Simulation summary

formula & case & theory & remark & result \\
\hline
pristine Co(0001) & tetrakis(dimethylamido)hafnium adsorbed on a full inhibitor layer of acetylacetone (enol) (bound by Hacac → C5H7O2* + ½ H2; 2.7 per nm²), 1.47 nm² cell & r2SCAN+rVV10 & - & d(Hf_mol···H_inh), shortest 3.13 angstrom; precursor Hf height relative to the top of the undisturbed layer (highest heavy atom) 3.7 angstrom; Bader charge of the adsorbate 0.02 e \\
breakup of surface-bound CH$_2$CC into adsorbed CH$_2$C and a C adatom on the ruthenium/silicon-terminated (110) face of RuSi with the CsCl crystal structure & - & RPBE//rev-vdW-DF2 & not checked against measurements & reaction energy E$_{rxn}$, non-interacting separate adsorbates 0.53 eV \\
antimony substituted for silicon at the (131) twin boundary in C54-structured TiSi$_2$ & substituting for Si 0.5 Å from the boundary plane, one solute atom per 0.73 nm², with a the shortest axis and c the longest & r²SCAN & not checked against measurements & segregation energy E$_{seg}$ (zero: solute substituting in bulk TiSi$_2$, negative: bound) 0.01 eV \\
thermal ALD process for TaSi$_2$ with TaBr$_5$ as the first precursor and SiH$_3$N(CH$_3$)$_2$ as the second reactant on Si-terminated TaSi$_2$(10$\bar{1}$2) & doses: 10 Pa for 2 s then 100 Pa for 10 s, with 5 s purges & a mean-field microkinetic model on r2SCAN+rVV10//rev-vdW-DF2 (worse than guessing on published processes) & this model missed its lab check; some by-products' volatility is assumed; saturation is unsure, as dense layers rebuild the surface; self-limited growth, with solid SiC favoured & net growth per cycle (GPC) of Si at 300 °C 1.8 atoms/nm²; net growth per cycle (GPC) of Ta at 300 °C 0.90 atoms/nm² \\